a-Ga-Zn-O (cation ratio Ga:Zn = 1:2), Zn atom (bonded to 4 O; to 5 O without the defect; 2.38 Å from the defect) at an O vacancy (charge 0; the missing O was bonded to 1 Ga and 3 Zn; nearest metals Zn at 1.4 Å, Ga at 1.7 Å, Zn at 1.9 Å, Zn at 2.4 Å and Zn at 3.4 Å) by DFT-r2SCAN (remark: such values missed their lab check; a learned potential made the glass) -> quadrupole coupling C_Q of ⁶⁷Zn -26.2 MHz, field-gradient asymmetry η 0.83
a-In-Zn-O (cation ratio In:Zn = 1:2), Zn atom (bonded to 4 O and 1 H; to 5 O without the defect; 2.15 Å from the defect) at an O vacancy holding one H (charge +1; as H on metal; the missing O was bonded to 1 In and 3 Zn; nearest metals Zn at 1.7 Å, Zn at 2.0 Å, Zn at 2.3 Å, In at 2.8 Å and In at 3.1 Å) by HSE06 on r2SCAN geometries (remark: such values missed their lab check; a learned potential made the glass; includes a lasting rearrangement of the glass) -> quadrupole coupling C_Q of ⁶⁷Zn 29.9 MHz
amorphous In-Zn oxide (In:Zn = 1:3), Zn atom (bonded to 4 O; 1.51 Å from the defect) at an O vacancy (charge +2; the missing O was bonded to 4 Zn; nearest metals Zn at 1.5 Å, Zn at 1.9 Å, Zn at 2.8 Å, Zn at 2.9 Å and Zn at 3.0 Å) by DFT-r2SCAN (remark: such values missed their lab check; a learned potential made the glass; includes a lasting rearrangement of the glass) -> quadrupole coupling C_Q of ⁶⁷Zn 27.2 MHz, field-gradient asymmetry η 0.32
a-In-Zn-O (cation ratio In:Zn = 1:1), Zn atom (bonded to 4 O; 3.39 Å from the defect) at an O vacancy (charge +2; the missing O was bonded to 1 In and 2 Zn; nearest metals Zn at 2.0 Å, In at 2.1 Å, Zn at 2.4 Å, Zn at 3.4 Å and Zn at 3.4 Å) by DFT-r2SCAN (remark: such values missed their lab check; a learned potential made the glass; includes a lasting rearrangement of the glass) -> quadrupole coupling C_Q of ⁶⁷Zn 32.6 MHz, field-gradient asymmetry η 0.75
a-In-Zn-O (cation ratio In:Zn = 2:1), Zn atom (bonded to 4 O at 1.92 to 2.16 Å), pristine structure from quench run 3 by HSE06 on r2SCAN geometries (remark: such values missed their lab check; a learned potential made the glass) -> quadrupole coupling C_Q of ⁶⁷Zn 30.7 MHz
amorphous InGaZnO_x (In/Ga/Zn molar ratio 1/2/1), Zn atom (bonded to 4 O; 3.70 Å from the defect) at interstitial H (charge -1; as H on metal; nearest metals Ga at 1.5 Å, Zn at 2.3 Å, Ga at 3.1 Å, Ga at 3.2 Å and Ga at 3.2 Å) by LAK on r2SCAN geometries (remark: such values missed their lab check; a learned potential made the glass; usually not the lowest form at this charge) -> quadrupole coupling C_Q of ⁶⁷Zn 19.8 MHz
amorphous In-Ga-Zn oxide (In:Ga:Zn = 2:1:3), Zn atom (bonded to 4 O at 1.90 to 2.01 Å), defect-free, quenched sample 4 by HSE06 on r2SCAN geometries (remark: such values missed their lab check; a learned potential made the glass) -> quadrupole coupling C_Q of ⁶⁷Zn 20.4 MHz
amorphous InGaZnO_x (In/Ga/Zn molar ratio 1/1/2), Zn atom (bonded to 4 O; 2.51 Å from the defect) at interstitial H (charge +1; as a hydroxyl; nearest metals Zn at 2.5 Å, Zn at 2.5 Å, In at 2.7 Å, In at 2.7 Å and In at 2.7 Å) by LAK on r2SCAN geometries (remark: such values missed their lab check; a learned potential made the glass; includes a lasting rearrangement of the glass) -> quadrupole coupling C_Q of ⁶⁷Zn -31.5 MHz
amorphous InGaZnO_x (In/Ga/Zn molar ratio 1/4/1), Zn atom (bonded to 5 O at 1.95 to 2.42 Å), pristine structure from quench run 6 by DFT-r2SCAN (remark: such values missed their lab check; a learned potential made the glass) -> quadrupole coupling C_Q of ⁶⁷Zn 20.2 MHz, field-gradient asymmetry η 0.87
a-Ga-Zn-O (cation ratio Ga:Zn = 2:1), Zn atom (bonded to 4 O; 2.41 Å from the defect) at an O vacancy holding two H (charge 0; as two H on metals; the missing O was bonded to 2 Ga and 2 Zn; nearest metals Zn at 1.7 Å, Ga at 2.0 Å, Ga at 2.2 Å, Zn at 2.4 Å and Zn at 3.5 Å) by DFT-r2SCAN (remark: such values missed their lab check; a learned potential made the glass; the sign means little, as η is near 1) -> quadrupole coupling C_Q of ⁶⁷Zn -22.8 MHz, field-gradient asymmetry η 0.93
amorphous In-Ga-Zn oxide (In:Ga:Zn = 2:3:1), Zn atom (bonded to 4 O; 3.49 Å from the defect) at interstitial H (charge -1; as a hydroxyl; nearest metals Ga at 2.5 Å, In at 2.7 Å, Ga at 2.9 Å, In at 2.9 Å and Ga at 3.1 Å) by DFT-r2SCAN (remark: such values missed their lab check; a learned potential made the glass; metals trap two of the electrons, and in HSE06 such forms are almost never as stable as charge +1) -> quadrupole coupling C_Q of ⁶⁷Zn 22.3 MHz, field-gradient asymmetry η 0.53
a-Ga-Zn-O (cation ratio Ga:Zn = 1:5), Zn atom (bonded to 4 O; 3.49 Å from the defect) at interstitial H (charge -1; as a hydroxyl; nearest metals Zn at 2.4 Å, Zn at 2.6 Å, Zn at 2.7 Å, Zn at 2.7 Å and Zn at 2.7 Å) by DFT-r2SCAN (remark: such values missed their lab check; a learned potential made the glass; metals trap two of the electrons, and in HSE06 such forms are almost never as stable as charge +1; includes a lasting rearrangement of the glass) -> quadrupole coupling C_Q of ⁶⁷Zn 37.3 MHz, field-gradient asymmetry η 0.35
amorphous InGaZnO_x (In/Ga/Zn molar ratio 3/2/1), Zn atom (bonded to 4 O at 1.87 to 2.03 Å), pristine structure from quench run 5 by DFT-r2SCAN (remark: such values missed their lab check; a learned potential made the glass) -> quadrupole coupling C_Q of ⁶⁷Zn 21.9 MHz, field-gradient asymmetry η 0.76
amorphous In-Ga-Zn oxide (In:Ga:Zn = 2:1:1), Zn atom (bonded to 5 O; 3.70 Å from the defect) at an O vacancy with one H 2.1 Å away (charge -1; as H on metal; the missing O was bonded to 2 In and 1 Ga; the metals nearest to the vacant site are Ga at 1.5 Å, In at 1.7 Å, In at 2.3 Å, Ga at 3.8 Å and In at 3.9 Å) by DFT-r2SCAN (remark: such values missed their lab check; a learned potential made the glass; metals trap two of the electrons, and in HSE06 such forms are almost never as stable as charge +1) -> quadrupole coupling C_Q of ⁶⁷Zn -10.5 MHz, field-gradient asymmetry η 0.75
amorphous InGaZnO4 of low density (4.75 g/cm³), Zn atom (bonded to 3 O and 1 H; to 4 O without the defect; 1.95 Å from the defect) at an O vacancy holding two H (charge 0; as two H on metals; the missing O was bonded to 2 In, 1 Ga and 1 Zn; nearest metals In at 2.0 Å, Ga at 2.3 Å, Zn at 2.6 Å, In at 2.6 Å and Zn at 3.5 Å) by HSE06 on r2SCAN geometries (remark: such values missed their lab check; a learned potential made the glass; includes a lasting rearrangement of the glass) -> quadrupole coupling C_Q of ⁶⁷Zn 34.4 MHz
a-In-Zn-O (cation ratio In:Zn = 1:5), Zn atom (bonded to 4 O at 1.91 to 2.03 Å) (the 2nd highest in coupling of 3 such), pristine structure from quench run 4 by DFT-r2SCAN (remark: such values missed their lab check; a learned potential made the glass) -> quadrupole coupling C_Q of ⁶⁷Zn -17.7 MHz, field-gradient asymmetry η 0.23